Calculated properties

Task: estimate the r2SCAN result for Ru2HfIn [P4/mmm].
Answer: real part of the relative permittivity at 633 nm 14 and ε2 at 633 nm 16

Task: estimate the r2SCAN result for CaY2Cu2 [P4/mbm].
Answer: real part of the relative permittivity at 633 nm -9.0 and ε2 at 633 nm 9.8

Task: estimate the r2SCAN result for TiCoB [Pnma].
Answer: real part of the relative permittivity at 633 nm 6.8 and ε2 at 633 nm 28

Q: What does r2SCAN give for Ni2CuAl3 [P4/mmm]?
A: The real part of the relative permittivity at 633 nm is 6.7 and the ε2 at 633 nm is 19.

Task: estimate the r2SCAN result for Mg8IrPt2 [C2/m].
Answer: real part of the relative permittivity at 633 nm -11 and ε2 at 633 nm 13

Task: estimate the r2SCAN result for YbZnIn [P63/mmc].
Answer: real part of the relative permittivity at 633 nm -6.4 and ε2 at 633 nm 15

Q: What does r2SCAN give for Hf6ON [R-3]?
A: The real part of the relative permittivity at 633 nm is 3.5 and the ε2 at 633 nm is 18.

Q: What does r2SCAN+rVV10 give for Sn3Ge2Te6 [R-3m]?
A: The real part of the relative permittivity at 633 nm is 19 and the ε2 at 633 nm is 44.